crystal & system & functional & remark & result \\
\hline
thermal ALD of CuAl2 on Al/Cu-terminated θ-CuAl2(101) from Cu(acac)2, then AlH3(N(CH3)3) & doses: 10 Pa for 2 s then 100 Pa for 10 s, with 5 s purges, acac: acetylacetonate & a mean-field microkinetic model on r2SCAN+rVV10//rev-vdW-DF2 (worse than guessing on published processes) & this model missed its lab check; growth from the precursor alone may be false; the precursor already loosens a ligand as it lands; the model has no sink for the precursor's carbon, so any that stays limits growth; saturation is unsure, as dense layers rebuild the surface; the cycles deposit an excess of the co-reactant's metal, off the film's composition, with solid Al2O3 favoured; the co-reactant alone keeps depositing its own metal & net Al gain per ALD cycle at a substrate temperature of 300 °C 3.6e+06 atoms/nm²; net Cu gain per ALD cycle at a substrate temperature of 300 °C 1.2 atoms/nm² \\
thermal ALD of CuAl on Al/Cu-terminated η2-CuAl(001) (axes b < c < a) from [Cu(iPr-amd)]2, then Al(CH3)2Cl, then H2 & doses: 10 Pa for 2 s then 100 Pa for 10 s then 100 Pa for 10 s, with 5 s purges, iPr-amd: N,N'-diisopropylacetamidinate & a mean-field microkinetic model on optB88-vdW//rev-vdW-DF2 (worse than guessing on published processes) & this model missed its lab check; growth from the precursor alone may be false; the precursor already loosens a ligand as it lands; the model has no sink for the precursor's carbon, so any that stays limits growth; saturation is unsure, as dense layers rebuild the surface; no growth of CuAl; that may be false, as this functional puts deposition too far uphill & net Al gain per ALD cycle at a substrate temperature of 100 °C 0.00 atoms/nm²; net Cu gain per ALD cycle at a substrate temperature of 100 °C 0.00 atoms/nm² \\
thermal ALD of ZrAl3 on Al-terminated D023-ZrAl3(110) from ZrCpCl3, then Al(CH3CH(CH2)CH3)3 & doses: 10 Pa for 2 s then 100 Pa for 10 s, with 5 s purges & a mean-field microkinetic model on rev-vdW-DF2 (worse than guessing on published processes) & this model missed its lab check; the model has no sink for the precursor's carbon, so any that stays limits growth; no growth of ZrAl3; that may be false, as this functional puts deposition too far uphill; the co-reactant alone keeps depositing its own metal & net Al gain per ALD cycle at a substrate temperature of 100 °C 0.00 atoms/nm²; net Zr gain per ALD cycle at a substrate temperature of 100 °C 0.00 atoms/nm² \\
Ni(CO)$_{4}$/Al(CH$_{3}$)$_{3}$ thermal ALD of Ni$_{2}$Al$_{3}$ (Ni(CO)$_{4}$ dosed first) on Al-terminated Ni$_{2}$Al$_{3}$(10$\bar{1}$1) & doses: 10 Pa for 2 s then 100 Pa for 10 s, with 5 s purges & a mean-field microkinetic model on RPBE//rev-vdW-DF2 (worse than guessing on published processes) & this model missed its lab check; growth from the precursor alone may be false; the model has no sink for the precursor's carbon, so any that stays limits growth; saturation is unsure, as dense layers rebuild the surface; no growth of Ni2Al3, with solid C favoured; that may be false, as this functional puts deposition too far uphill & net Al gain per ALD cycle at a substrate temperature of 100 °C 0.00 atoms/nm²; net Ni gain per ALD cycle at a substrate temperature of 100 °C 0.00 atoms/nm²; net Al gain per ALD cycle at a substrate temperature of 200 °C 0.00 atoms/nm²; net Ni gain per ALD cycle at a substrate temperature of 200 °C 0.00 atoms/nm² \\
thermal ALD of NiAl on Al-terminated NiAl(100) from NiCl2, then AlI3, then H2 & doses: 10 Pa for 2 s then 100 Pa for 10 s then 100 Pa for 10 s, with 5 s purges & a mean-field microkinetic model on RPBE//rev-vdW-DF2 (worse than guessing on published processes) & this model missed its lab check; growth may be false or begin too cold, as the functionals may put it too far downhill; growth from the precursor alone may be false; self-limited growth, off the film's composition & net Al gain per ALD cycle at a substrate temperature of 100 °C 0.00 atoms/nm²; net Ni gain per ALD cycle at a substrate temperature of 100 °C 1.8 atoms/nm²; net Al gain per ALD cycle at a substrate temperature of 200 °C 0.00 atoms/nm²; net Ni gain per ALD cycle at a substrate temperature of 200 °C 1.4 atoms/nm²; net Al gain per ALD cycle at a substrate temperature of 300 °C 0.00 atoms/nm²; net Ni gain per ALD cycle at a substrate temperature of 300 °C 1.6 atoms/nm² \\
thermal ALD of Al3Ta on Al-terminated Al3Ta(110) from TaCl5, then Al(CH3)3 & doses: 10 Pa for 2 s then 100 Pa for 10 s, with 5 s purges & a mean-field microkinetic model on rev-vdW-DF2 (worse than guessing on published processes) & this model missed its lab check; saturation is unsure, as dense layers rebuild the surface; no growth of Al3Ta, with solid C favoured; that may be false, as this functional puts deposition too far uphill; not yet steady & net Al gain per ALD cycle at a substrate temperature of 300 °C 0.037 atoms/nm²; net Ta gain per ALD cycle at a substrate temperature of 300 °C 0.068 atoms/nm² \\
thermal ALD of CoAl on Al/Co-terminated CoAl(110) from Co(iPr-amd)2, then Al(CH3)2Cl, then H2 & doses: 10 Pa for 2 s then 100 Pa for 10 s then 100 Pa for 10 s, with 5 s purges, iPr-amd: N,N'-diisopropylacetamidinate & a mean-field microkinetic model on r2SCAN+rVV10//rev-vdW-DF2 (worse than guessing on published processes) & this model missed its lab check; the precursor already loosens a ligand as it lands; the model has no sink for the precursor's carbon, so any that stays limits growth; the precursor may be bound too weakly, as this method favours another spin; the slab's lower magnetic state isn't used; no growth of CoAl, with solid AlN favoured; that may be false, as this functional puts deposition too far uphill & net Al gain per ALD cycle at a substrate temperature of 300 °C 0.12 atoms/nm² \\